| formula | method | remark | Schottky barrier to the conduction band [eV] | Schottky barrier to the valence band [eV] |
|---|---|---|---|---|
| cubic scandium trialuminide (110)/pyrochlore lutetium stannate (110) interface | r2SCAN+rVV10 with HSE06 band edges | this method failed a lab check: a barrier's change between two metals on one substrate | 1.08 | 3.37 |